compound, space group, case, theory, remark, result
hexagonal Ti2NAs, P63/mmc, -, GGA-PBEsol, -, frequency of the lowest Γ-point optical mode (negative values denote imaginary frequencies) 128.8 cm⁻¹; phonon-limited in-plane resistivity ρab at 300 K 24.43 μΩ·cm; phonon-induced electrical resistivity in the c direction at 300 K 23.30 μΩ·cm; λe-ph 0.256; electronic MFP λe (T = 300 K) 9.610 nm
orthorhombic CoAsS, Pmn21, +1.2% shear strain between [010] and [001], r²SCAN, -, frequency of the lowest Γ-point optical mode (negative values denote imaginary frequencies) 161.6 cm⁻¹
tetragonal HfTiMoCo, P4mm, -, GGA-PBEsol, -, frequency of the lowest Γ-point optical mode (negative values denote imaginary frequencies) 106.6 cm⁻¹
tetragonal Pt8NiPd, P4/m, "+1.6% biaxial strain in the (001) plane, other dimensions held", EAM (force field), -, frequency of the lowest Γ-point optical mode (negative values denote imaginary frequencies) 70.34 cm⁻¹
trigonal GeSi6C, P3m1, +1% biaxial strain in the (0001) plane, r²SCAN, -, frequency of the lowest Γ-point optical mode (negative values denote imaginary frequencies) 73.66 cm⁻¹
orthorhombic NaBiTi2O6, Imm2, -, GGA-PBEsol, doubtful: two programs disagree under PBEsol, frequency of the lowest Γ-point optical mode (negative values denote imaginary frequencies) -76.75 cm⁻¹
Rh2O3(II)-type In2O3, -, -1.5% biaxial strain in the (010) plane, GGA-PBEsol, -, frequency of the lowest Γ-point optical mode (negative values denote imaginary frequencies) 93.62 cm⁻¹
monoclinic TaW2S4, C2/m, -, PET-OMat-S (machine-learned potential), -, frequency of the lowest Γ-point optical mode (negative values denote imaginary frequencies) 111.4 cm⁻¹
corundum-type V2O3, R-3c, -3.6% biaxial strain in the (10-10) plane, PET-OMat-S (machine-learned potential), -, frequency of the lowest Γ-point optical mode (negative values denote imaginary frequencies) 214.9 cm⁻¹
Cr3Mo2WB6, C2, -, GGA-PBEsol, -, frequency of the lowest Γ-point optical mode (negative values denote imaginary frequencies) 180.0 cm⁻¹
tetragonal Mg3Cu2In, P4/mmm, "+1.5% biaxial strain in the (001) plane, other dimensions held", HSE, doubtful: this method may have relaxed the cell to another structure than the given one, frequency of the lowest Γ-point optical mode (negative values denote imaginary frequencies) 63.28 cm⁻¹
rhombohedral ZrSe2, R3m, -, rVV10, -, frequency of the lowest Γ-point optical mode (negative values denote imaginary frequencies) 70.32 cm⁻¹